Computed values

Q: What does PBEsol+D3(BJ) give for a sheet of GeAsSe in Pnna (1 layer)?
A: The E_vac − E_CBM is 3.81 eV.

Q: What does PBE give for InScYN₃ in #44?
A: The unit cell dimension a is 3.344 angstrom, the lattice constant b is 4.746 angstrom and the c is 9.936 angstrom.

Q: What does PBEsol give for a neutral copper vacancy in InCuSe₂ in #115 (32-atom cell, chemical potentials of the pure elements)?
A: The E_form is 0.45 eV.

Task: estimate the rigid-ion Morse (force field) result for the (110) surface of Li2O in Fm-3m (8.2 Å film).
Answer: surface energy per unit area 0.93 J/m²

Task: estimate the r2SCAN+rVV10 result for the (100) surface of Co2NiSi6 in I4/mmm (7.5 Å film).
Answer: average DOS within approximately ±0.2 eV of the Fermi level 0.510 states/eV per atom

Task: estimate the PBEsol result for BaAg2S2 in P-3m1.
Answer: computed minimum direct band gap 0.790 eV

Q: What does SevenNet-l3i5+D3(BJ) (machine-learned potential) give for neutral interstitial oxygen in Se in #152 (27-atom supercell at -0.8% equibiaxial strain parallel to (0001), pure elements as reservoirs)?
A: The E_form is -0.12 eV.

Task: estimate the LDA result for tin incorporated on the magnesium sublattice (site 2 of 2) in Mg₂GeSiO₆ in #146 (site fraction 1/8).
Answer: unit cell dimension a 4.876 angstrom, c 13.79 angstrom, doped-site bond distance d_avg, averaged over the 6 nearest neighbours 2.323 angstrom and lattice volume change on a per-atom basis 4.576 %

Q: What does PBE give for the (10-10) surface of Ge3Si in P63mc (3.5 Å film, hydrogen-capped)?
A: The E_vac − E_CBM is 3.29 eV.

Q: What does PBEsol give for the (010) facet of Ge₂SiN₄ in #11 (7.6 Å thick film)?
A: The E_vac − E_CBM is 4.97 eV.

Q: What does PBEsol give for the (110) facet of rocksalt TiC (10.7 Å thick film)?
A: The average DOS within approximately ±0.2 eV of the Fermi level is 0.355 states/eV per atom.

Task: estimate the vdW-DF2 result for the (11-20) facet of SnMgSSe in #160 (3.9 Å thick film).
Answer: IP 5.25 eV